DFT results

PtNi3GeSi3 (R3, rhombohedral), V_Si^{0} defect, 32-atom cell; r2SCAN; mean outward NN displacement Δr around the defect -0.021 angstrom; max. displacement of host atoms 0.470 angstrom
RbClF (I4/mmm, tetragonal), F_i^{0} defect, 30-atom cell; r2SCAN; theoretical max. energy gap near EF 3.175 eV; theoretical E_LUMO − E_HOMO 0.172 eV
Ti4SiC2Sb (P-6m2, hexagonal), (11-20) surface plane, 6.2 Å film; PBEsol; electron work function 3.6 eV
tantalum digermanide (P6222, hexagonal); r²SCAN+SOC; N(E) within ~0.4 eV of EF 0.303 states/eV per atom
TiRhAs, (110)-oriented film, about 8 Å thick (on the ordered crystal's own axes), with Sb for the outermost As; HSE03; electron affinity χ 4.1 eV
Ti4NO (I41md), (110) surface, 12.3 Å film; HISS (remark: doubtful: it includes the strain energy of another functional's geometry); surface energy per unit area 2.9 J/m^2
FeCo2Pt3Ni2 (P4mm, tetragonal), (110) surface plane, 5.7 Å film; PBEsol; surface energy per unit area 2.5 J/m^2
Ba4As2Se (Fd-3m, cubic); PBEsol (remark: doubtful); harmonic average of the effective mass of holes over crystal directions 1.456 m_e
TiCoSi (P4/nmm), neutral Co-on-Ti antisite, 24-atom cell, from the pure elements; MACE-MPA-0 (machine-learned potential); formation energy E_f 1.8 eV
AgPd5Al9 (R3, rhombohedral); PBEsol; volume 16 A^3/atom
Zr3AlN, (110)-oriented film, about 10 Å thick, with Ga for the outermost Al; PBEsol; N(E) within ~0.2 eV of EF 0.880 states/eV per atom
KLiPdCl6 (P312); LDA; Debye temperature from elastic constants 192.7 K
RuAgSn4 (Fmmm, orthorhombic), Ru_i^{0} defect, 24-atom cell, from the pure elements; PBEsol; formation energy E_f 0.7 eV
BaRuRhP2 (I-4m2, tetragonal); BEEF-vdW; N(E) within ~0.4 eV of EF 0.399 states/eV per atom
GaAl4P2As3 (Imm2), neutral P vacancy (next to 4 Al), 30-atom cell, from the pure elements; MACE-MPA-0 (machine-learned potential); formation energy E_f 3.6 eV
Rb7Au5O2 (Immm, orthorhombic), N_O defect, 1 in 4; PBEsol; substitution energy E_sub 4.3 eV
Cs3RbIr2Cl2Br10 (Pmm2, orthorhombic); PBEsol; enthalpy of formation -1.2 eV per atom
HfTiZnN (Cmcm, orthorhombic); SOGGA11; N(E) within ~0.4 eV of EF 0.451 states/eV per atom
Pt5Ni (Pm, monoclinic); PBEsol; vL (polycrystal) 4.228 km/s; polycrystalline transverse sound velocity 1.801 km/s; Debye temperature from elastic constants 248.6 K
In3GaSe2S2 (Cm, monoclinic); r²SCAN+D3(BJ); CBM effective mass 0.28 m_e
B11 TiAu (P4/nmm), Mg substituting for Ti, 1 in 16; HSE06; substitution energy E_sub 1.0 eV
La2RhSe (R-3m, rhombohedral), (11-20) surface plane, 4.1 Å film; HSEsol+SOC (remark: doubtful: it includes the strain energy of another functional's geometry); surface energy per unit area 0.9 J/m^2
ScCu4Sn (F-43m, cubic), Li_Cu defect, 1 in 16; r2SCAN; N(E) within ~0.4 eV of EF 0.543 states/eV per atom
IrRuPtNiSi4 (Ima2, orthorhombic); N12; enthalpy of formation -0.7 eV per atom
Nb5Ni, (010)-oriented film, about 13 Å thick ({110} on the underlying cubic axes), with Ti for the outermost Nb; r2SCAN; N(E) within ~0.2 eV of EF 1.391 states/eV per atom
Pd5Zn (P-62m, hexagonal), (10-10) surface plane, 4.1 Å film; PBEsol; surface energy per unit area 2.0 J/m^2
PdBiSe (P3m1, trigonal); r2SCAN; N(E) within ~0.4 eV of EF 0.424 states/eV per atom
GaBNP (C2/m, monoclinic), 2D sheet, 3 layers; LDA; theoretical energy gap 1.4 eV
Zr3ZnN (Cmcm, orthorhombic), V_Zr^{0} defect (15-fold site), 30-atom cell; r2SCAN; N(E) within ~0.4 eV of EF 0.615 states/eV per atom
Sn2Ge3Si3 (Amm2, orthorhombic), H_i^{0} defect, 32-atom cell; PBEsol; theoretical E_LUMO − E_HOMO 0.000 eV
TiNiAg (I4mm, tetragonal), Zn_Ni defect, 1 in 9; PET-OMat-S (machine-learned potential); substitution energy E_sub 0.5 eV
SrBi2HfO6 (R3, rhombohedral), As_Bi defect (site 2 of 2), 1 in 6; HSE06 (remark: doubtful: the result may have an error that comes from the set-up or the analysis); average distance from the dopant site to its 6 nearest neighbors 2.496 angstrom